DFT results

| crystal | space group | case | theory | mean screening shift of the Sc 2p3/2 core level [eV] |
|---|---|---|---|---|
| ZnSc7N8 | Fm-3m, No. 225 | element: Sc | r2SCAN | 1.46 |
| ZnSc9N10 | R3m, No. 160 | element: Sc | r2SCAN | 1.53 |